DFT results

Mg3 N2 (No. 206), point defect Mn_Mg, 1 out of 24 by r2SCAN -> substitution energy 0.94 eV
Ir1 Nd1 P1 (No. 109) by HSE06 -> total magnetic moment per atom 1.03 μ_B/atom
Ba8Pt3Pd2 (C2/m) by r²SCAN+rVV10+SOC (remark: doubtful: it includes the strain energy of another functional's geometry) -> heat of formation -0.55 eV atom⁻¹
Pd2 Pt3 Zn4 (No. 164), (11-20)-oriented surface, t_film = 6.4 Å by HSE06 -> near-Fermi-level density of states (DOS, window half-width ≈ 0.2 eV) 0.279 states/eV per atom